DFT results

According to PET-MAD-S 1.6 (machine-learned potential), GeSb2STe3 in R3m, no. 160 (remark: doubtful: it includes the strain energy of another functional's geometry) has a heat of formation of -0.10 eV per atom. According to PET-OMat-S (machine-learned potential), dibarium silicide(111) in Fm-3m, no. 225 (9.3 Å thick film) has a surface energy γ of 0.27 J m-2. According to MACE-MPA-0 (machine-learned potential), ordered MgS0.5Se0.5 in R3m, no. 160 has a volume of 25.2 A^3/atom. According to DFT (PBE), a neutral N interstitial in simple cubic Ge in Pm-3m (32-atom cell, from the pure elements) (remark: doubtful) has an E_f of 3.02 eV. According to r2SCAN+D3(BJ), a neutral Zr vacancy in HfZrSe2Te2 in P3m1 (24-atom cell) (remark: doubtful: the cell, or its vacuum, may be too small for this result) has a mean outward relaxation of the nearest neighbours around the defect of 0.121 Å and a maximum host-atom displacement of 0.476 Å. According to DFT-LDA, P substituting for Se (P_{Se}) (site 4 of 6) in Hf4SSe6Te in Pm, no. 6 (1 out of 12) (remark: doubtful: it includes the strain energy of another functional's geometry) has a substitution energy E_sub of 1.65 eV. According to DFT (PBEsol), scandium orthotantalate in I-4m2, no. 119 has a harmonic mean of the directional hole effective masses of 1.735 mₑ, a Hill shear modulus of 55.40 GPa, a Young's modulus (Voigt–Reuss–Hill average) of 150.5 GPa, an elastic stiffness constant C11 of 399.3 GPa and an elastic stiffness constant C12 of 102.1 GPa. At the DFT (PBE) level, the (001) surface of Co2Cu in P2/m (6.2 Å film) shows a N(E) within ~0.2 eV of EF of 0.976 states/eV per atom, a near-EF spin polarization of -65.50 % and a max. atomic spin moment ms of 1.791 Bohr magnetons.